{"compound": "C₂TiW", "space_group": "P6̄", "method": "DFT-HSE06", "formation energy per atom [eV/atom]": 0.01}
{"compound": "CuIr₂Mo", "space_group": "P4/mmm", "method": "DFT-r2SCAN", "formation energy per atom [eV/atom]": -0.11}
{"compound": "AlAs₆Ga₃In₂", "space_group": "P4̄m2", "method": "DFT-r2SCAN", "formation energy per atom [eV/atom]": -0.44}
{"compound": "LaScSe₂", "space_group": "R3̄m", "method": "DFT-HSE06", "remark": "doubtful: it includes the strain energy of another functional's geometry", "formation energy per atom [eV/atom]": -1.95}
{"compound": "La₂NiPdSb₂", "space_group": "P6̄m2", "method": "PET-OMat-S (machine-learned potential)", "formation energy per atom [eV/atom]": -0.99}
{"compound": "Li₄Rb₄Se₃Te", "space_group": "I4mm", "method": "WC", "remark": "doubtful: it includes the strain energy of another functional's geometry", "formation energy per atom [eV/atom]": -1.16}
{"compound": "CGaV₂", "space_group": "R3m", "method": "BLYP", "remark": "doubtful: it includes the strain energy of another functional's geometry", "formation energy per atom [eV/atom]": -0.48}
{"compound": "Mg2Zr2Zn", "space_group": "I4/mmm", "method": "DFT-PBEsol", "formation energy per atom [eV/atom]": -0.10}
{"compound": "KTaF6", "space_group": "Fm-3m", "method": "DFT-PBEsol", "formation energy per atom [eV/atom]": -3.28}
{"compound": "Ti2RhZn", "space_group": "Fm-3m", "method": "RPA@r2SCAN", "formation energy per atom [eV/atom]": -0.41}
{"compound": "Ag₂BaGaSn", "space_group": "Imm2", "method": "PET-OMat-S (machine-learned potential)", "formation energy per atom [eV/atom]": -0.35}
{"compound": "AuAsTe", "space_group": "Cm", "method": "HSE06+D3(BJ)", "formation energy per atom [eV/atom]": 0.05}
{"compound": "Sr2SnO2S2", "space_group": "C2/m", "method": "r2SCAN+D3(BJ)-ATM", "remark": "doubtful: it includes the strain energy of another functional's geometry", "formation energy per atom [eV/atom]": -2.22}
{"compound": "O₃Sr₄", "space_group": "P4̄3m", "method": "DFT (LDA)", "formation energy per atom [eV/atom]": -2.44}
{"compound": "Lu₂NbSe₈Ta", "space_group": "C2", "method": "DFT-HSE06", "formation energy per atom [eV/atom]": -1.19}
{"compound": "InMg", "space_group": "P4/mmm", "method": "DFT-HSE06", "formation energy per atom [eV/atom]": -0.12}
{"compound": "Ni₂Ta", "space_group": "P6/mmm", "method": "DFT-HSE06", "remark": "doubtful: it includes the strain energy of another functional's geometry", "formation energy per atom [eV/atom]": -0.07}
{"compound": "Pd3AgCu2", "space_group": "P-3m1", "method": "DFT-PBEsol", "formation energy per atom [eV/atom]": -0.06}
{"compound": "BeS₄Zn₃", "space_group": "P4̄3m", "method": "N12", "remark": "doubtful: it includes the strain energy of another functional's geometry", "formation energy per atom [eV/atom]": -0.79}
{"compound": "Al₃AsSb₂Se₃Zn₃", "space_group": "Cm", "method": "r2SCAN+D3(BJ)-ATM", "formation energy per atom [eV/atom]": -0.58}
{"compound": "GaMnPt₂", "space_group": "P4/mmm", "method": "DFT-PBEsol", "remark": "not the ground state", "formation energy per atom [eV/atom]": -0.49}
{"compound": "AgSbSe₂", "space_group": "Pnma", "observed": "AgSbSe2 (Fm-3m): formation enthalpy -91 kJ/mol (298 K, EMF)", "method": "DFT-PBEsol", "formation energy per atom [eV/atom]": -0.15}
{"compound": "AuNiSb", "space_group": "F4̄3m", "method": "DFT-r2SCAN", "formation energy per atom [eV/atom]": -0.07}
{"compound": "ZnZrNi2", "space_group": "P4/mmm", "method": "DFT (LDA)", "formation energy per atom [eV/atom]": -0.33}
{"compound": "Be₂KLiP₂", "space_group": "P3̄m1", "method": "DFT-PBEsol", "formation energy per atom [eV/atom]": -0.49}
{"compound": "CuIn", "space_group": "P63/mmc", "method": "SevenNet-0 (machine-learned potential)", "formation energy per atom [eV/atom]": 0.02}
{"compound": "AlCaOSb", "space_group": "P6₃mc", "method": "SOGGA11", "formation energy per atom [eV/atom]": -1.52}
{"compound": "Ag2PbCdCl6", "space_group": "R3", "method": "DFT-HSE06", "formation energy per atom [eV/atom]": -0.97}
{"compound": "As₂BaBe₂", "space_group": "I4/mmm", "method": "DFT-PBEsol", "formation energy per atom [eV/atom]": -0.65}
{"compound": "FeSiY", "space_group": "P4/nmm", "method": "OFR2", "formation energy per atom [eV/atom]": -0.63}
{"compound": "AlBaGe₂In", "space_group": "P3m1", "method": "DFT-PBEsol", "formation energy per atom [eV/atom]": -0.36}
{"compound": "AlCd₂CuS₄", "space_group": "I4̄", "method": "DFT-PBEsol", "formation energy per atom [eV/atom]": -0.74}